First-principles data

## ordered Cs0.5Li0.5F (space group C2/c)
r²SCAN results
44 component of the elastic stiffness tensor in Voigt notation: 6.9 GPa
55 component of the elastic stiffness tensor in Voigt notation: 9.6 GPa
66 component of the elastic stiffness tensor in Voigt notation: 8.3 GPa
15 component of the elastic stiffness tensor in Voigt notation: -3.5 GPa
25 component of the elastic stiffness tensor in Voigt notation: 2.9 GPa
35 component of the elastic stiffness tensor in Voigt notation: -3.3 GPa

## Cs2CaHgCl6 (space group Fm-3m)
r2SCAN+rVV10 results
cesium 5p occupation number per atom: 6.0
centre of gravity of the occupied Cs 5p states with respect to the top of the valence band: -6.02 eV
mercury 5d occupation number per atom: 10
centre of gravity of the occupied Hg 5d states with respect to the top of the valence band: -4.93 eV
chlorine 3p occupation number per atom: 5.7
centre of gravity of the occupied Cl 3p states with respect to the top of the valence band: -1.14 eV

## YPd6Sn (space group P4/mmm)
r²SCAN results
average Bader volume of Y: 13.2 Å³
average Bader volume of Pd: 17.4 Å³
average Bader volume of Sn: 15.5 Å³

## Sc8Ga2Bi (space group C2/m)
r²SCAN results
B0: 66 GPa